Q: What does HSE06 give for ZrO2:(Sc,Ta) in the polar Pca2₁ phase, on 6.25% and 6.25% of cation sites respectively (cell and ions relaxed to zero stress, single Zr28Sc2Ta2O64 SQS cell) (remark: not checked against measurements)?
A: The computed energy gap (counting any defect levels) is 5.33 eV.

Task: estimate the LDA result for vacancy-compensated Sc-doped Pca2₁ ZrO2, Sc on 6.25% of cation sites and vacancies on 1.56% of O sites ((001) thin film under -2% biaxial strain, one quasirandom Zr30Sc2O63 supercell) (remark: not checked against measurements).
Answer: computed energy gap (counting any defect levels) 3.35 eV

Task: estimate the HSE06 on r2SCAN+rVV10 geometries result for zinc blende GaN with Mg on 12.5% of the cation sites and Hf on 12.5% of the cation sites (stress-free, one quasi-random Ga36Mg6Hf6N48 cell) (remark: this method missed its lab check).
Answer: computed energy gap (counting any defect levels) 2.95 eV

Q: What does HSE06 on r2SCAN+rVV10 geometries give for polar o-ZrO2 co-doped with cation-site Ta (12.5%) and anion-site N (6.25%) (cell and ions relaxed to zero stress, single Zr28Ta4O60N4 SQS cell) (remark: not checked against measurements)?
A: The computed energy gap (counting any defect levels) is 4.47 eV.

Q: What does HSE06 on r2SCAN+rVV10 geometries give for Nd-doped, O-deficient tetragonal HfO2 (P42/nmc) with Nd on 6.25% of cation sites and compensating vacancies on 1.56% of O sites (εxx = εyy = -2% referred to the polar phase's (111) plane, this phase's own lowest-energy orientation, one SQS realization, Hf30Nd2O63) (remark: not checked against measurements; the tetragonal cell is distorted, and is tetragonal only on average; 4f levels left out)?
A: The computed energy gap (counting any defect levels) is 5.84 eV.

Task: estimate the LDA result for Y-doped, O-deficient tetragonal HfO2 (P42/nmc) with Y on 6.25% of cation sites and compensating vacancies on 1.56% of O sites (εxx = εyy = -1% referred to the polar phase's (001) plane, this phase's own lowest-energy orientation, one SQS realization, Hf30Y2O63) (remark: not checked against measurements).
Answer: computed energy gap (counting any defect levels) 4.30 eV

Task: estimate the HSE06 on r2SCAN+rVV10 geometries result for Gd-doped, O-deficient tetragonal ZrO2 (P42/nmc) with Gd on 6.25% of cation sites and compensating vacancies on 1.56% of O sites (εxx = εyy = +3% referred to the polar phase's (001) plane, this phase's own lowest-energy orientation, one SQS realization, Zr30Gd2O63) (remark: not checked against measurements; the tetragonal cell is distorted, and is tetragonal only on average; 4f levels left out).
Answer: computed energy gap (counting any defect levels) 5.65 eV

Q: What does DD-PBE0 on r2SCAN+rVV10 geometries give for Al-doped rutile TiO2 with 2 Al replacing Ti and 1 O vacancy per 16 formula units (energetically preferred among sampled configurations, (110) thin film coherent with IrO2, Cm structure) (remark: not checked against measurements; the rutile cell can't hold a distortion that may lower it; for one orientation of the dopants)?
A: The computed energy gap is 3.53 eV.

Q: What does LDA give for N-doped m-ZrO2 (P21/c), 3.12% of anion sites substituted, with 1.56% compensating O vacancies (Zr32O61N2 supercell in its lowest-energy orientation, clamped to the 0% biaxially strained (001) plane of the polar phase) (remark: not checked against measurements)?
A: The computed energy gap (counting any defect levels) is 3.35 eV.

Task: estimate the HSE06 on r2SCAN+rVV10 geometries result for Hf0.5Zr0.5O2 + 6.25 at.% Ge (cation basis), orthorhombic Pbca, antipolar (εxx = εyy = 0% referred to the polar phase's (111) plane, this phase's own lowest-energy orientation, one SQS realization, Hf15Zr15Ge2O64) (remark: not checked against measurements).
Answer: computed energy gap (counting any defect levels) 5.06 eV

Task: estimate the LDA result for Cd-doped, O-deficient tetragonal ZrO2 (P42/nmc) with Cd on 9.38% of cation sites and compensating vacancies on 4.69% of O sites (cell and ions relaxed to zero stress, single Zr29Cd3O61 SQS cell) (remark: not checked against measurements; the tetragonal cell is distorted, and is tetragonal only on average).
Answer: computed energy gap (counting any defect levels) 3.36 eV

Q: What does HSE06 on r2SCAN+rVV10 geometries give for polar orthorhombic ZrO2 with Ti substituting for 6.25% of the cations ((001) thin film under +3% biaxial strain, one quasirandom Zr30Ti2O64 supercell) (remark: not checked against measurements)?
A: The computed energy gap (counting any defect levels) is 4.79 eV.

Task: estimate the r2SCAN+rVV10 result for Sr-doped, O-deficient tetragonal ZrO2 (P42/nmc) with Sr on 3.12% of cation sites and compensating vacancies on 1.56% of O sites (εxx = εyy = -3% referred to the polar phase's (001) plane, this phase's own lowest-energy orientation, one SQS realization, Zr31SrO63) (remark: not checked against measurements).
Answer: computed energy gap (counting any defect levels) 4.30 eV

Q: What does HSE06 on r2SCAN+rVV10 geometries give for a 5-layer stack of BN in Ab Ba Ab Ba Ab stacking (stacking sequence read from the bottom up, capital letters denote anions) (remark: not checked against measurements)?
A: The computed energy gap is 5.58 eV.

Task: estimate the r2SCAN+rVV10 result for zinc blende AlN co-doped with 4.17% Li and 8.33% Ti on the cation sites (cell and ions relaxed to zero stress, single Al42Ti4Li2N48 SQS cell) (remark: the same calculation in HSE06 missed its lab check).
Answer: computed energy gap (counting any defect levels) 1.40 eV

Q: What does HSE06 on r2SCAN+rVV10 geometries give for Si-doped tetragonal HfO2 (P42/nmc) with 6.25% of the cation sites substituted (εxx = εyy = +3% referred to the polar phase's (111) plane, this phase's own lowest-energy orientation, one SQS realization, Hf30Si2O64) (remark: not checked against measurements; the tetragonal cell is distorted, and is tetragonal only on average)?
A: The computed energy gap (counting any defect levels) is 6.13 eV.

Task: estimate the LDA result for polar orthorhombic (Pca21) Hf0.5Zr0.5O2 with Ga on 3.12% of the cation sites, Sc on 3.12% of the cation sites and compensating vacancies on 1.56% of the O sites (stress-free, one quasi-random Hf15Zr15GaScO63 cell) (remark: not checked against measurements).
Answer: computed energy gap (counting any defect levels) 3.51 eV

Task: estimate the HSE06 on r2SCAN+rVV10 geometries result for Cd-alloyed SrTiO3 perovskite with 1 Cd on the Sr sublattice per 8 formula units (C2 symmetry, relaxed to zero stress) (remark: not checked against measurements).
Answer: computed energy gap 3.64 eV

Q: What does HSE06 on r2SCAN+rVV10 geometries give for Ca2HfO4 (Pbca)?
A: The computed energy gap is 6.10 eV.

Q: What does HSE06 on r2SCAN+rVV10 geometries give for polar orthorhombic Hf0.5Zr0.5O2 with Ce substituting for 18.8% of the cations (zero external stress, single Hf13Zr13Ce6O64 SQS cell, concerted ferroelectric switching via tetragonal geometry)?
A: The computed energy gap (at the transition state) is 3.90 eV.

Task: estimate the r2SCAN+rVV10 result for layered hexagonal (held flat) GaN with Lu on 8.33% of the cation sites (clamped to the wurtzite phase's (0001) plane at +1% biaxial strain, one quasi-random Ga44Lu4N48 cell) (remark: the same calculation in HSE06 missed its lab check).
Answer: computed energy gap (counting any defect levels) 2.09 eV

Q: What does DD-PBE0 on r2SCAN+rVV10 geometries give for a perovskite (SrTiO3)_4 cell with 1 O missing and Mg occupying 1 of the Ti positions (lowest-energy configuration found, zero stress, space group Pm) (remark: not checked against measurements)?
A: The computed energy gap is 3.50 eV.

Q: What does LDA give for Hf0.5Zr0.5O2:Y,Ta (6.25 and 6.25 cat%, respectively) in the monoclinic P21/c phase (εxx = εyy = 0% referred to the polar phase's (001) plane, this phase's own lowest-energy orientation, one SQS realization, Hf14Zr14Y2Ta2O64) (remark: not checked against measurements)?
A: The computed energy gap (counting any defect levels) is 3.57 eV.

Task: estimate the HSE06 result for silicon-doped tetragonal ZrO2 (P42/nmc) at 12.5% cation substitution, dopants stacked in consecutive adjacent cation planes normal to the polar structure's c axis (supercell of Zr28Si4O64, σij = 0 for all components) (remark: not checked against measurements; the tetragonal cell is distorted, and is tetragonal only on average).
Answer: computed energy gap (counting any defect levels) 5.69 eV

Q: What does r2SCAN+rVV10 give for the 180° DW on (010) in o-ZrO2 (Pca21) (with the tetragonal pattern reversed and the polar layers shifted by half a cell, at +1% biaxial strain across the polar axis) (remark: not checked against measurements)?
A: The computed energy gap (of a single domain, on the supercell's k-mesh) is 4.39 eV, the computed energy gap (with the walls, on the supercell's k-mesh) is 4.21 eV, the E_VBM − E_VBM(single domain) is 0.07 eV and the conduction band edge relative to a single domain's is -0.12 eV.

Task: estimate the HSE06 on r2SCAN+rVV10 geometries result for a perovskite (BaTiO3)_8 cell with 1 O missing and Ca occupying 1 of the Ti positions (most stable of the configurations tested, unstressed, P1 space group) (remark: not checked against measurements; a lower form of the perovskite cell exists; functionals give different space groups).
Answer: computed energy gap 3.83 eV

Task: estimate the HSE06 on r2SCAN+rVV10 geometries result for polar orthorhombic (Pca21) Hf0.5Zr0.5O2 with Y on 6.25% of the cation sites and compensating vacancies on 1.56% of the O sites ((111) film at -3% biaxial strain, one quasi-random Hf15Zr15Y2O63 cell, uniform polarization reversal through the tetragonal structure).
Answer: computed energy gap (at the transition state) 5.22 eV

Task: estimate the PBEsol result for P21/c Hf0.5Zr0.5O2 with 12.5% of the cations replaced by La, charge-balanced by O vacancies at 3.12% site concentration (εxx = εyy = 0% referred to the polar phase's (001) plane, this phase's own lowest-energy orientation, one SQS realization, Hf14Zr14La4O62) (remark: not checked against measurements).
Answer: computed energy gap (counting any defect levels) 3.61 eV

Q: What does r2SCAN+rVV10 give for O-doped rock-salt (Fm3̄m) AlN with 6.25% O on the anion sublattice and 2.08% charge-compensating vacancies on the cation sublattice (supercell of Al47N45O3, σij = 0 for all components) (remark: the same calculation in HSE06 missed its lab check)?
A: The computed energy gap (counting any defect levels) is 5.46 eV.

Task: estimate the HSE06 on r2SCAN+rVV10 geometries result for layered hexagonal (held flat) Al0.67Sc0.33N with Ti on 12.5% of the cation sites and compensating vacancies on 4.17% of the cation sites (stress-free, one quasi-random Al24Sc16Ti6N48 cell) (remark: this method missed its lab check).
Answer: computed energy gap (counting any defect levels) 2.27 eV

Task: estimate the r2SCAN result for ZrO2:(Y,Ta) in the polar Pca2₁ phase, on 3.12% and 3.12% of cation sites respectively (cell and ions relaxed to zero stress, single Zr30YTaO64 SQS cell) (remark: not checked against measurements).
Answer: computed energy gap (counting any defect levels) 4.15 eV

Q: What does HSE06 on r2SCAN+rVV10 geometries give for HfO2:Y,Nb (6.25 and 6.25 cat%, respectively) in the monoclinic P21/c phase (εxx = εyy = -2% referred to the polar phase's (001) plane, this phase's own lowest-energy orientation, one SQS realization, Hf28Y2Nb2O64) (remark: not checked against measurements)?
A: The computed energy gap (counting any defect levels) is 4.70 eV.